Within HSE, substitutional O on the N site in the TiN(001)/m-ZrO2(010)/TiN(001) metal–insulator–metal stack (in the electrode's outer plane at interface 1, at a site bonded to 5 Ti, 9.2×10¹³ per cm²) (remark: one site in one model) is found to have a Bader charge of the O atom of -1.44 e.
interstitial O in a stack of monoclinic HfO2(010) between TiN(001) electrodes with 7.5 more O per nm² (2.4 Å inside the electrode from interface 1, 9.4×10¹³ per cm²) was studied in GGA-PBEsol (remark: one site in one model; the defect moves or rebonds away from this site), where its Bader charge of the O atom equals -1.35 e.